Computed values

In3Ga2P2As3 (No. 160) by GGA-PBEsol -> mean atomic volume 24.9 A^3/atom
PtSbTe (No. 31) by mBEEF -> computed electronic band gap 0.00 eV
Pt2AuCu (No. 123) by GGA-PBEsol -> bulk elastic modulus 227 GPa
ordered Lu2Se2.5S0.5 (No. 2), on the lattice of Y4Se5S by GGA-PBEsol -> lowest q = 0 optical phonon frequency ν_opt (minus sign if imaginary) 56.12 1/cm, mean electronic dielectric constant ε∞ 7.585, long-wavelength refractive index n∞ averaged over polarisation directions 2.754
Fr2CsH3 (No. 139), on the lattice of Fr2RbH3 by GGA-PBEsol -> lowest q = 0 optical phonon frequency ν_opt (minus sign if imaginary) 22.33 1/cm, mean electronic dielectric constant ε∞ 3.777, long-wavelength refractive index n∞ averaged over polarisation directions 1.943, birefringence n∥ − n⊥ relative to the optic axis -0.002
K2LiYI6 (Fm-3m) by HSE -> ΔHf -1.60 eV atom⁻¹
Cu3Cd (No. 221) by HSE -> computed electronic band gap 0.00 eV
ScMnCo4 (F-43m) by SevenNet-0 (machine-learned potential) -> arithmetic mean of the Voigt and Reuss shear moduli 43.84 GPa, E_Hill 119.9 GPa, elastic stiffness c11 190.0 GPa, elastic stiffness c12 131.1 GPa, elastic stiffness c44 57.22 GPa, isotropic Poisson ratio (VRH) 0.367
Cd3Hg2SeTe4 (I-4m2) by r2SCAN+rVV10 -> computed electronic band gap 0.38 eV
MgScRhSn (No. 216) by r2SCAN+rVV10 -> DOS near EF (about ±0.2 eV) 0.505 states/eV per atom
Ga2Al3P5 (R3m), at 4 GPa by DSH -> computed electronic band gap 2.26 eV
HfTe (No. 109) by GGA-PBEsol -> mean atomic volume 22.7 A^3/atom
PtAg3 (No. 221), at 4 GPa by HSE (remark: without LO-TO splitting) -> ω_max(Γ) 186 1/cm
Hg2Mn2S3Te (No. 6), on the lattice of Pb2Mn2S3Te by r²SCAN -> net magnetization 0.00 μB/atom
PdRh2Ga3 (No. 123) by HSE -> DOS near EF (about ±0.2 eV) 0.237 states/eV per atom
Hf3NbCN3 (No. 25) by PBEsol+DMFT -> computed electronic band gap 0.00 eV
ordered In0.25Ga0.75P (No. 156) by GGA-PBEsol -> lowest q = 0 optical phonon frequency ν_opt (minus sign if imaginary) 50.47 1/cm, direction-averaged lattice contribution to the thermal conductivity at 300 K 40.70 W m⁻¹ K⁻¹, phonon thermal conductivity κph in the plane normal to c at 300 K 46.18 W m⁻¹ K⁻¹, isotropic average of the lattice thermal conductivity tensor at 300 K in the absence of isotopic disorder 42.65 W m⁻¹ K⁻¹
2H-AuAlO2 (No. 194) by LDA -> mean atomic volume 10.9 A^3/atom
TaW5 (No. 65) by HSE -> mean atomic volume 16.1 A^3/atom
Ba2WAlO6 (No. 225) by HSE -> ΔHf -2.67 eV atom⁻¹
IrSbSe (No. 31) by PET-MAD-S 1.6 (machine-learned potential) -> mean atomic volume 21.1 A^3/atom
KNaAsH (No. 156) by GGA-PBEsol (remark: doubtful) -> mean electronic dielectric constant ε∞ 5.655, long-wavelength refractive index n∞ averaged over polarisation directions 2.378
ZnIn2SnN4 (No. 82) by r2SCANh -> computed Eg (direct) 0.723 eV
YTlSe2 (No. 194), -2% biaxial strain in the (0001) plane by HSE -> computed electronic band gap 1.79 eV